First-principles data

Crystal  Space group  Case  Functional  Result  measured
Co4Rh2O9  P-3c1, No. 165  temperature: 300  HSE06 hybrid DFT  HSE06 lattice thermal conductivity κ_lat in the c direction at room temperature from the phonon Boltzmann equation 60.65 W/(m K)  -
K2Na9LiAl2As6  P1, No. 1  temperature: 300  HSE06 hybrid DFT  HSE06 lattice thermal conductivity κ_lat in the c direction at room temperature from the phonon Boltzmann equation 0.55 W/(m K)  -
BaCu2O4  C2/m  temperature: 300  HSE06 hybrid DFT  HSE06 lattice thermal conductivity κ_lat in the c direction at room temperature from the phonon Boltzmann equation 1.89 W/(m K)  -
Be4SeS3  P-43m, No. 215  temperature: 300  HSE06 hybrid DFT  HSE06 lattice thermal conductivity κ_lat in the c direction at room temperature from the phonon Boltzmann equation 78.06 W/(m K)  -
LiAlSn3O8  P6_3mc, No. 186  temperature: 300  HSE06 hybrid DFT  HSE06 lattice thermal conductivity κ_lat in the c direction at room temperature from the phonon Boltzmann equation 11.42 W/(m K); increase in lattice thermal conductivity on isotopic purification at room temperature (HSE06) 2.4 %  -
scheelite HfGeO4  -  temperature: 300  HSE06 hybrid DFT  HSE06 lattice thermal conductivity κ_lat in the c direction at room temperature from the phonon Boltzmann equation 9.74 W/(m K)  -
BeSiS3  C2221  temperature: 300  HSE06 hybrid DFT  HSE06 lattice thermal conductivity κ_lat in the c direction at room temperature from the phonon Boltzmann equation 27.37 W/(m K)  -
Cs3KHf2O6  Ama2, No. 40  temperature: 300  HSE06 hybrid DFT  HSE06 lattice thermal conductivity κ_lat in the c direction at room temperature from the phonon Boltzmann equation 0.53 W/(m K)  -
CuGaGeSiAs4  I-4  temperature: 300  HSE06 hybrid DFT  HSE06 lattice thermal conductivity κ_lat in the c direction at room temperature from the phonon Boltzmann equation 21.86 W/(m K)  -
Na2InHf2N4F  R-3m, No. 166  temperature: 300  HSE06 hybrid DFT  HSE06 lattice thermal conductivity κ_lat in the c direction at room temperature from the phonon Boltzmann equation 2.04 W/(m K)  -
ZrSn2O6  Cmmm  temperature: 300  HSE06 hybrid DFT  HSE06 lattice thermal conductivity κ_lat in the c direction at room temperature from the phonon Boltzmann equation 36.05 W/(m K)  -
wurtzite AlSb  -  temperature: 300  HSE06 hybrid DFT  HSE06 lattice thermal conductivity κ_lat in the c direction at room temperature from the phonon Boltzmann equation 48.25 W/(m K)  AlSb (zincblende, F-43m): thermal conductivity = 57 W/(m K) (298 K)